Computed values

According to rev-vdW-DF2, the band of the Si-O stretch of OH bonded to Si (mixed with the motion of the slab's own bonds; bend of OH bonded to Si; the higher in wavenumber of 2 such; one mode per cell) at the reacting site after the step O-HfI3* + H → O-HfI2* + HI (earlier: HfI4 binds at O-H and loses I as HI) on hydroxylated α-cristobalite SiO₂(101) (single silanols, 4.9 OH/nm²) (1.6 nm² cell) (remark: not checked against measurements; the product may have lower forms) has an infrared intensity I⊥ (per cell, field perpendicular to the surface plane) of 5.8 km/mol.